Relaxed structures from a DFT study of interstitial Na at the Cd core of the Frank partial of interstitial type in CdTe (F-43m)

They can include metastable forms and reference structures, such as a clean host or a free molecule. Learned potentials proposed many of the starting structures, and made any amorphous part.

The defect in the dipole's cell (Cd312NaTe312, charge +3), relaxed in r2SCAN:
625
Lattice="24.1519 -24.6526 0.0031 23.9229 24.6526 -0.1369 0 0 18.5481" pbc="T T T"
Te 28.106 -4.287 -0.051
Te 30.86 -0.553 -0.061
Cd 25.357 0.468 -0.051
Te 25.327 3.32 -0.063
Te 33.556 3.614 -0.098
Cd 28.036 4.253 -0.071
Te 41.394 5.031 -0.117
Cd 35.777 5.303 -0.071
Te 19.888 7.13 -0.062
Te 28.062 7.11 -0.081
Cd 22.606 8.01 -0.072
Te 36 8.077 -0.117
Cd 30.697 8.209 -0.086
Cd 38.56 9.382 -0.099
Te 22.703 10.862 -0.085
Te 30.773 11.063 -0.099
Te 14.665 11.621 -0.063
Cd 25.389 11.807 -0.091
Cd 17.444 12.153 -0.082
Cd 33.316 12.377 -0.091
Te 25.446 14.648 -0.102
Cd 28.098 15.664 -0.104
Te 28.099 18.497 -0.113
Cd 25.446 -22.221 0.015
Te 25.291 -19.4 0.001
Cd 20.089 -18.521 0.006
Cd 27.933 -18.429 -0.009
Te 20.014 -15.717 0.002
Te 27.933 -15.612 -0.012
Cd 30.627 -14.775 -0.015
Cd 22.653 -14.66 -0.011
Te 14.716 -12.459 0.035
Te 30.64 -11.954 -0.028
Te 22.649 -11.831 -0.014
Cd 33.408 -11.389 -0.03
Cd 17.296 -11.217 0.011
Cd 25.317 -10.859 -0.025
Te 9.534 -9.445 0.028
Te 33.376 -8.52 -0.04
Te 17.39 -8.382 0.006
Cd 12.084 -8.131 0.043
Te 25.35 -8.02 -0.033
Cd 19.97 -7.148 -0.014
Cd 28.046 -7.134 -0.049
Cd 6.788 -5.077 0.036
Te 19.997 -4.292 -0.018
Cd 22.668 -3.3 -0.033
Te 6.726 -2.261 0.021
Cd 4.068 -1.373 0.017
Te 22.644 -0.445 -0.044
Cd 17.08 0.313 -0.028
Te 3.925 1.443 -0.014
Te 17.037 3.321 0.021
Cd 19.761 4.247 -0.038
Te 11.875 8.554 0.029
Cd 14.715 8.746 -0.035
Te 12.252 -5.31 0.066
Cd 11.839 5.794 0.305
Cd 37.389 1.657 1.641
Te 8.083 1.574 2.023
Cd 40.579 -1.355 2.104
Cd 13.692 -1.009 2.103
Te 37.351 4.434 2.138
Te 37.466 -9.081 2.243
Te 40.305 -5.874 2.187
Cd 34.941 -4.603 2.196
Te 32.162 -4.475 2.228
Te 43.152 -2.368 2.171
Cd 8.079 -1.221 2.245
Cd 29.477 0.436 2.201
Te 40.196 1.386 2.173
Cd 5.384 2.408 2.198
Cd 45.479 2.39 2.204
Te 29.458 3.318 2.24
Te 12.875 4.105 2.243
Cd 32.078 4.469 2.174
Cd 39.921 5.732 2.174
Te 23.983 7.083 2.245
Te 32.093 7.333 2.243
Cd 26.676 8.039 2.234
Te 26.751 10.885 2.225
Te 18.672 11.063 2.241
Te 34.714 11.576 2.229
Cd 21.4 11.854 2.233
Cd 29.399 11.948 2.224
Te 21.444 14.695 2.217
Te 29.478 14.793 2.211
Cd 24.133 15.609 2.215
Cd 16.13 15.945 2.218
Cd 32.066 15.998 2.212
Te 24.131 18.443 2.204
Cd 26.782 19.438 2.203
Cd 18.904 19.466 2.19
Cd 24.137 23.237 2.197
Te 24.182 -23.249 2.311
Te 21.384 -19.451 2.33
Te 29.211 -19.434 2.292
Cd 24.017 -18.417 2.319
Te 16.024 -16.103 2.332
Te 31.938 -15.744 2.293
Te 23.969 -15.595 2.313
Cd 18.622 -14.903 2.324
Cd 26.63 -14.632 2.301
Te 34.71 -12.361 2.311
Te 18.677 -12.074 2.32
Te 26.649 -11.802 2.297
Cd 21.29 -10.923 2.306
Cd 29.351 -10.948 2.291
Te 21.34 -8.078 2.3
Te 29.374 -8.104 2.278
Cd 15.976 -7.515 2.297
Cd 32.102 -7.384 2.26
Cd 24.006 -7.077 2.291
Te 8.249 -5.83 2.326
Te 16.035 -4.663 2.251
Te 24.061 -4.228 2.28
Cd 18.592 -3.389 2.303
Cd 26.756 -3.301 2.263
Te 2.846 -2.381 2.346
Te 18.532 -0.507 2.297
Te 26.763 -0.45 2.273
Cd 21.23 0.475 2.271
Te 21.187 3.334 2.278
Cd 23.916 4.232 2.259
Cd 15.663 4.574 2.263
Cd 7.71 6.099 2.291
Te 15.861 7.493 2.27
Cd 18.613 8.201 2.255
Cd 34.586 8.744 2.251
Cd 13.366 12.689 2.255
Cd 13.315 -11.709 2.368
Te 13.454 -8.881 2.383
Cd 10.826 -4.573 2.378
Cd 10.554 9.459 2.381
Te 10.893 -1.737 2.461
Te 35.409 -0.278 2.471
Cd 39.065 -4.94 4.528
Cd 44.39 -1.408 4.513
Te 30.956 -0.496 4.55
Cd 33.533 0.694 4.468
Te 44.181 1.394 4.503
Te 4.01 1.459 4.499
Cd 41.539 2.329 4.472
Cd 28.04 4.266 4.543
Cd 35.885 5.039 4.483
Te 41.347 5.1 4.518
Cd 11.797 5.459 4.458
Te 36.021 7.884 4.535
Cd 38.534 9.298 4.513
Te 22.708 10.863 4.548
Te 30.771 11.06 4.549
Cd 25.394 11.81 4.542
Cd 33.311 12.381 4.542
Te 25.457 14.653 4.529
Te 17.411 14.967 4.547
Cd 20.157 15.679 4.534
Cd 28.11 15.675 4.527
Te 20.161 18.506 4.523
Te 28.131 18.512 4.508
Cd 22.842 19.42 4.521
Te 22.856 22.254 4.509
Cd 25.521 -22.227 4.566
Te 25.31 -19.405 4.623
Cd 20.07 -18.516 4.64
Cd 27.951 -18.428 4.611
Te 20.013 -15.71 4.645
Te 27.94 -15.608 4.611
Cd 30.628 -14.756 4.592
Cd 22.65 -14.644 4.63
Te 30.659 -11.932 4.607
Te 22.657 -11.815 4.627
Cd 33.419 -11.312 4.621
Cd 17.286 -11.217 4.628
Cd 25.328 -10.837 4.617
Te 17.373 -8.377 4.61
Te 33.409 -8.448 4.58
Te 25.379 -7.994 4.609
Cd 36.203 -8.034 4.589
Cd 19.964 -7.168 4.617
Cd 28.075 -7.086 4.602
Te 36.21 -5.082 4.632
Cd 6.822 -5.046 4.621
Te 20.007 -4.311 4.601
Te 28.171 -4.228 4.576
Cd 14.718 -3.908 4.641
Cd 30.903 -3.396 4.588
Cd 22.674 -3.301 4.593
Te 6.851 -2.219 4.588
Te 39.365 -2.138 4.564
Cd 4.172 -1.357 4.627
Te 22.653 -0.447 4.584
Cd 17.125 0.408 4.622
Cd 25.357 0.476 4.584
Cd 8.974 2.372 4.555
Te 25.335 3.326 4.578
Te 16.99 3.361 4.581
Te 33.465 3.541 4.568
Cd 19.741 4.248 4.586
Te 8.986 5.177 4.614
Te 19.887 7.13 4.575
Te 28.059 7.117 4.558
Cd 22.607 8.01 4.562
Cd 30.696 8.206 4.567
Te 11.858 8.309 4.632
Cd 14.666 8.71 4.571
Te 14.63 11.581 4.573
Cd 17.411 12.126 4.559
Te 14.731 -12.528 4.658
Te 9.529 -9.442 4.674
Cd 12.054 -8.078 4.699
Cd 36.788 -1.302 4.697
Te 14.6 -1.054 4.693
Te 12.161 -5.25 4.768
Te 11.717 1.773 4.951
Cd 11.558 -1.085 5.09
Cd 29.504 0.486 6.845
Te 40.307 1.337 6.819
Te 7.675 1.414 6.819
Cd 45.556 2.387 6.765
Cd 34.593 8.712 6.831
Te 34.72 11.545 6.841
Te 21.447 14.688 6.849
Cd 24.136 15.606 6.843
Cd 32.046 16.012 6.846
Te 24.151 18.441 6.826
Cd 26.803 19.444 6.821
Cd 24.174 23.255 6.795
Te 24.269 -23.229 6.899
Te 21.393 -19.456 6.943
Te 29.213 -19.387 6.94
Cd 24.022 -18.419 6.934
Te 31.922 -15.702 6.923
Te 23.981 -15.596 6.94
Cd 26.646 -14.635 6.933
Te 34.714 -12.4 6.916
Te 26.656 -11.803 6.931
Cd 21.289 -10.912 6.945
Cd 29.355 -10.939 6.925
Te 37.479 -9.098 6.895
Te 21.34 -8.068 6.938
Te 29.399 -8.092 6.913
Cd 32.147 -7.387 6.912
Cd 24.008 -7.066 6.923
Te 40.298 -5.863 6.887
Te 16.119 -4.737 6.938
Te 32.177 -4.493 6.898
Te 24.067 -4.215 6.912
Cd 34.92 -3.834 6.941
Cd 18.636 -3.376 6.918
Cd 26.766 -3.299 6.889
Te 2.884 -2.372 6.927
Te 43.183 -2.382 6.867
Te 35.057 -0.86 6.895
Te 18.573 -0.502 6.917
Te 26.799 -0.443 6.893
Cd 21.255 0.48 6.901
Cd 5.072 2.458 6.901
Te 21.177 3.339 6.904
Te 29.432 3.338 6.892
Cd 23.903 4.239 6.887
Cd 32.06 4.416 6.912
Te 37.365 4.503 6.877
Cd 39.939 5.788 6.861
Cd 7.726 6.157 6.92
Te 23.981 7.087 6.883
Te 32.103 7.281 6.884
Te 15.836 7.479 6.904
Cd 26.672 8.04 6.873
Cd 18.606 8.195 6.891
Cd 10.556 9.399 6.919
Te 26.746 10.886 6.864
Te 18.667 11.054 6.877
Cd 21.397 11.847 6.864
Cd 29.391 11.95 6.863
Cd 13.364 12.676 6.894
Te 29.466 14.793 6.851
Cd 16.14 15.96 6.877
Cd 18.9 19.453 6.859
Te 16.019 -16.06 6.986
Cd 18.623 -14.876 6.959
Te 18.669 -12.049 6.953
Cd 13.324 -11.743 6.967
Te 13.469 -8.916 6.985
Cd 16.005 -7.583 6.955
Te 8.186 -5.817 6.972
Cd 8.095 -1.393 6.975
Cd 40.6 -1.426 7.029
Cd 15.921 4.526 6.97
Cd 10.718 -4.495 7.102
Te 12.995 4.719 7.112
Te 10.771 -1.725 7.615
Te 12.019 2.14 7.66
Cd 37.807 1.972 7.92
Te 14.556 -0.9 8.825
Cd 9.225 2.534 8.821
Te 44.354 1.384 9.115
Cd 41.72 2.257 9.076
Te 41.406 5.044 9.139
Cd 33.313 12.37 9.148
Te 22.955 22.243 9.136
Te 30.646 -11.945 9.245
Cd 33.416 -11.382 9.242
Cd 25.328 -10.842 9.248
Te 33.379 -8.513 9.227
Te 25.372 -8.001 9.24
Cd 36.155 -8.041 9.199
Cd 28.07 -7.105 9.23
Te 36.122 -5.132 9.174
Cd 38.945 -4.927 9.186
Te 28.133 -4.246 9.218
Cd 14.695 -3.739 9.167
Cd 30.864 -3.457 9.224
Cd 22.675 -3.298 9.233
Te 39.018 -2.102 9.226
Cd 44.501 -1.42 9.161
Te 30.862 -0.541 9.203
Te 22.657 -0.442 9.224
Cd 36.796 -0.341 9.202
Cd 17.075 0.311 9.243
Cd 25.369 0.472 9.211
Te 3.921 1.444 9.249
Te 25.315 3.322 9.212
Te 33.549 3.453 9.225
Cd 19.758 4.247 9.233
Cd 28.009 4.267 9.21
Cd 35.881 5.198 9.178
Te 9.065 5.273 9.231
Te 19.884 7.128 9.209
Te 28.054 7.117 9.195
Cd 22.599 8.013 9.197
Te 35.974 8.005 9.2
Cd 30.697 8.194 9.191
Cd 14.715 8.741 9.236
Cd 38.523 9.349 9.159
Te 22.698 10.863 9.187
Te 30.773 11.048 9.177
Te 14.67 11.615 9.206
Cd 25.383 11.808 9.179
Cd 17.448 12.15 9.202
Te 25.442 14.649 9.167
Te 17.438 14.986 9.195
Cd 20.186 15.679 9.177
Cd 28.092 15.671 9.164
Te 20.199 18.503 9.167
Te 28.095 18.502 9.155
Cd 22.881 19.413 9.152
Cd 25.442 -22.222 9.268
Te 25.29 -19.399 9.258
Cd 20.102 -18.512 9.265
Cd 27.933 -18.427 9.258
Te 20.023 -15.709 9.269
Te 27.937 -15.609 9.256
Cd 30.629 -14.767 9.258
Cd 22.662 -14.65 9.259
Te 14.711 -12.485 9.306
Te 22.659 -11.82 9.258
Cd 17.288 -11.227 9.279
Te 9.532 -9.452 9.288
Te 17.39 -8.389 9.278
Cd 12.082 -8.135 9.307
Cd 19.97 -7.149 9.256
Te 12.25 -5.314 9.335
Cd 6.785 -5.074 9.303
Te 20.003 -4.292 9.252
Te 6.725 -2.258 9.29
Cd 4.066 -1.372 9.283
Te 17.035 3.319 9.292
Te 11.875 8.556 9.301
Cd 33.384 0.615 9.546
Cd 11.836 5.797 9.579
Cd 37.786 1.842 10.802
Te 8.073 1.574 11.296
Cd 13.69 -1.008 11.374
Te 37.476 -9.097 11.5
Cd 32.133 -7.401 11.546
Te 40.293 -5.831 11.494
Te 16.034 -4.662 11.521
Te 32.162 -4.508 11.537
Te 24.061 -4.224 11.55
Cd 34.928 -3.93 11.47
Cd 26.757 -3.31 11.545
Te 43.17 -2.374 11.452
Cd 40.579 -1.404 11.469
Cd 8.076 -1.222 11.517
Te 34.983 -0.889 11.489
Te 26.772 -0.454 11.537
Cd 21.227 0.472 11.536
Cd 29.468 0.461 11.541
Te 40.473 1.39 11.463
Cd 5.372 2.405 11.47
Cd 45.517 2.403 11.472
Te 29.432 3.323 11.525
Te 12.871 4.103 11.515
Cd 23.903 4.235 11.536
Cd 32.066 4.395 11.52
Cd 15.66 4.569 11.536
Te 37.412 4.559 11.546
Cd 40.036 5.806 11.46
Te 23.971 7.084 11.517
Te 32.094 7.267 11.513
Te 15.86 7.487 11.542
Cd 26.66 8.043 11.508
Cd 18.611 8.194 11.531
Cd 34.528 8.786 11.495
Te 26.745 10.888 11.496
Te 18.677 11.054 11.519
Te 34.695 11.605 11.49
Cd 21.403 11.848 11.512
Cd 29.388 11.96 11.484
Cd 13.368 12.68 11.519
Te 21.454 14.687 11.5
Te 29.474 14.801 11.477
Cd 24.14 15.603 11.493
Cd 16.131 15.99 11.503
Cd 32.064 16.002 11.47
Te 24.144 18.437 11.482
Cd 26.791 19.439 11.48
Cd 18.903 19.462 11.476
Cd 24.162 23.237 11.484
Te 24.213 -23.25 11.583
Te 21.403 -19.442 11.587
Te 29.203 -19.436 11.562
Cd 24.037 -18.414 11.584
Te 16.039 -16.051 11.6
Te 31.936 -15.749 11.564
Te 23.978 -15.592 11.58
Cd 18.652 -14.878 11.594
Cd 26.638 -14.627 11.571
Te 34.71 -12.366 11.584
Te 18.682 -12.055 11.594
Te 26.652 -11.798 11.568
Cd 13.313 -11.705 11.627
Cd 21.299 -10.912 11.577
Cd 29.353 -10.937 11.562
Te 21.343 -8.07 11.571
Te 29.385 -8.095 11.552
Cd 15.975 -7.514 11.565
Cd 24.011 -7.074 11.561
Te 8.248 -5.826 11.593
Cd 10.826 -4.571 11.646
Cd 18.592 -3.389 11.571
Te 2.869 -2.381 11.625
Te 18.53 -0.508 11.566
Te 21.179 3.332 11.55
Cd 7.703 6.094 11.563
Te 13.452 -8.878 11.651
Te 10.891 -1.735 11.731
Cd 10.552 9.456 11.654
Cd 11.791 5.455 13.73
Cd 36.163 -8.054 13.807
Te 36.131 -5.157 13.757
Cd 38.937 -4.876 13.785
Te 39.084 -2.053 13.757
Cd 44.41 -1.429 13.792
Te 22.643 -0.449 13.85
Cd 36.965 -0.211 13.765
Cd 25.344 0.474 13.849
Te 44.277 1.383 13.792
Te 4.01 1.457 13.781
Cd 8.966 2.368 13.828
Cd 41.675 2.362 13.829
Te 25.322 3.323 13.85
Te 41.431 5.127 13.794
Cd 35.66 5.256 13.753
Te 28.042 7.115 13.825
Cd 22.605 8.008 13.843
Te 35.968 8.02 13.813
Cd 30.669 8.218 13.805
Cd 14.665 8.7 13.844
Cd 38.563 9.329 13.789
Te 22.71 10.859 13.828
Te 30.762 11.068 13.803
Te 14.632 11.569 13.838
Cd 25.395 11.809 13.82
Cd 17.41 12.125 13.83
Cd 33.291 12.408 13.804
Te 25.463 14.651 13.807
Te 17.418 14.965 13.811
Cd 20.162 15.678 13.813
Cd 28.114 15.677 13.802
Te 20.173 18.505 13.801
Te 28.138 18.512 13.786
Cd 22.856 19.413 13.797
Te 22.877 22.246 13.79
Cd 25.518 -22.231 13.857
Te 25.304 -19.409 13.9
Cd 20.155 -18.49 13.92
Cd 27.947 -18.439 13.885
Te 20.036 -15.691 13.916
Te 27.931 -15.619 13.884
Cd 30.619 -14.775 13.864
Cd 22.674 -14.634 13.902
Te 14.721 -12.502 13.931
Te 30.642 -11.953 13.876
Te 22.66 -11.808 13.899
Cd 33.404 -11.351 13.901
Cd 17.285 -11.207 13.901
Cd 25.331 -10.839 13.889
Te 9.521 -9.42 13.941
Te 33.378 -8.496 13.87
Te 17.369 -8.369 13.882
Te 25.371 -7.999 13.882
Cd 19.962 -7.166 13.889
Cd 28.068 -7.102 13.875
Cd 6.83 -5.049 13.896
Te 20.002 -4.309 13.872
Te 28.132 -4.246 13.866
Cd 14.718 -3.905 13.912
Cd 30.864 -3.442 13.861
Cd 22.669 -3.304 13.865
Te 6.86 -2.221 13.866
Cd 4.182 -1.357 13.912
Te 30.884 -0.534 13.86
Cd 17.125 0.407 13.894
Cd 33.518 0.478 13.882
Cd 37.419 2.467 13.944
Te 16.987 3.359 13.855
Te 33.495 3.407 13.854
Cd 19.738 4.244 13.863
Cd 28.023 4.262 13.858
Te 8.98 5.174 13.887
Te 19.886 7.126 13.852
Te 11.856 8.304 13.906
Cd 12.054 -8.071 13.968
Te 12.16 -5.243 14.038
Te 14.599 -1.052 13.963
Te 11.71 1.773 14.222
Cd 11.555 -1.087 14.361
Te 35.121 -1.028 15.93
Cd 34.914 -3.956 16.023
Te 37.476 -9.125 16.115
Te 40.283 -5.842 16.082
Cd 43.038 -5.168 16.112
Te 43.106 -2.349 16.108
Cd 40.496 -1.404 16.11
Te 7.673 1.413 16.098
Te 40.272 1.396 16.079
Cd 45.562 2.384 16.097
Te 37.4 4.631 16.053
Cd 40.043 5.843 16.119
Te 32.072 7.321 16.114
Cd 34.523 8.788 16.133
Te 26.749 10.885 16.139
Te 18.668 11.052 16.148
Te 34.697 11.607 16.115
Cd 21.398 11.846 16.142
Cd 29.393 11.952 16.132
Te 21.451 14.687 16.128
Te 29.471 14.795 16.125
Cd 24.14 15.604 16.122
Cd 16.128 15.977 16.12
Cd 32.051 16.013 16.129
Te 24.158 18.439 16.106
Cd 26.811 19.441 16.101
Cd 24.179 23.254 16.08
Te 24.275 -23.23 16.198
Te 21.406 -19.458 16.243
Te 29.209 -19.389 16.218
Cd 24.034 -18.422 16.221
Te 31.918 -15.709 16.197
Te 23.98 -15.6 16.22
Cd 18.652 -14.856 16.231
Cd 26.644 -14.644 16.209
Te 34.712 -12.413 16.197
Te 18.672 -12.034 16.226
Te 26.648 -11.814 16.206
Cd 13.319 -11.724 16.248
Cd 29.347 -10.958 16.196
Cd 21.293 -10.909 16.219
Te 21.332 -8.067 16.212
Te 29.383 -8.116 16.188
Cd 16.005 -7.576 16.23
Cd 32.127 -7.404 16.192
Cd 23.999 -7.072 16.197
Te 16.117 -4.731 16.211
Te 32.15 -4.519 16.175
Te 24.044 -4.224 16.19
Cd 18.636 -3.375 16.193
Cd 26.741 -3.307 16.188
Te 2.889 -2.374 16.208
Te 18.571 -0.501 16.19
Te 26.746 -0.454 16.163
Cd 29.459 0.43 16.237
Cd 21.255 0.478 16.175
Cd 5.07 2.456 16.183
Te 21.176 3.338 16.18
Te 29.444 3.312 16.156
Cd 23.904 4.233 16.171
Cd 15.92 4.526 16.247
Cd 32.059 4.455 16.208
Cd 7.722 6.15 16.196
Te 23.983 7.083 16.159
Te 15.835 7.479 16.182
Cd 26.674 8.039 16.154
Cd 18.606 8.193 16.168
Cd 10.553 9.388 16.196
Cd 13.365 12.658 16.157
Te 16.04 -16.019 16.259
Te 13.466 -8.899 16.26
Te 8.19 -5.815 16.251
Cd 8.099 -1.393 16.255
Cd 10.722 -4.494 16.379
Te 12.993 4.717 16.385
Te 10.776 -1.723 16.89
Te 12.019 2.136 16.93
Cd 37.825 2.183 17.358
Cd 36.966 -0.354 18.037
Te 14.559 -0.898 18.103
Cd 9.229 2.534 18.094
Te 36.155 -5.218 18.323
Cd 36.17 -8.119 18.428
Cd 38.973 -4.988 18.419
Cd 14.697 -3.736 18.445
Cd 30.8 -3.378 18.443
Te 39.055 -2.155 18.425
Cd 44.454 -1.421 18.403
Na 33.65 0.551 18.359
Te 44.276 1.383 18.409
Cd 41.623 2.228 18.418
Te 17.428 14.991 18.44
Cd 20.176 15.692 18.442
Te 20.184 18.518 18.418
Cd 22.87 19.418 18.419
Te 22.915 22.25 18.399
Te 9.067 5.273 18.505
